{"compound": "monoclinic ordered Bi2S1.5Te1.5", "space_group": "C2/m", "system": "freestanding sheet, 1L", "method": "PBE+D3(BJ)", "E_vac − E_VBM [eV]": 5.44}